harmonic transition-state theory on RPBE//rev-vdW-DF2 gives the reaction tmm* + O* → CH2C(CH)CH2* + OH* on Mo(111) (tmm: trimethylenemethane) a log10 k_fwd (s⁻¹ per site, unit coverages) at 200 °C of 1.9, a log10 k_fwd (s⁻¹ per site, unit coverages) at 300 °C of 3.7, a log10 k_fwd (s⁻¹ per site, unit coverages) at 400 °C of 5.0 and a log10 of the reverse rate constant in s⁻¹ at 300 °C, per site at unit coverages of 8.2. ωB97M-V//ωB97X-D3(BJ) gives gaseous HfCl2(NEtMe) (name: dichloro(ethylmethylamido)hafnium) (remark: not checked against measurements) a vertical ionization energy of 6.94 eV, an adiabatic ionisation potential (AIP) for forming the rearranged cation of 6.41 eV, an electron affinity (vertical) of 0.74 eV, an electron affinity E(optimized neutral) − E(optimized anion) of 0.84 eV and an anion VDE of 1.04 eV. r2SCAN+rVV10//rev-vdW-DF2 gives Al(C2H5)Cl* dissociation into AlCl* and C2H5* on the Al-terminated θ-CuAl2(001) surface (remark: the same calculation in rev-vdW-DF2 missed its lab check) a forward barrier Ea,fwd, referenced to the adsorbed reactant of 0.63 eV. r2SCAN + defect scattering theory gives Cu on V's site in VSi2 in P6222 (remark: not checked against measurements; only the initial slope, as a whole at.% may add far less) a Δρ0,avg/c in the dilute limit of 73.4 μΩ cm per at.%, a Δρ0,a/c in the dilute limit of 92.4 μΩ cm per at.% and a residual resistivity increase per at.% of defects along [001], dilute limit of 35.3 μΩ cm per at.%.